Formula; Space group; Method; Result
Li2IBr; Pna21; r2SCAN+rVV10, for one domain at 0 K; size of the longitudinal piezoelectric coefficient d along c 17.0 pC/N
SbOI; P4/nmm; r2SCAN+D4, averaged at 300 K; mean hole mass 0.82 mₑ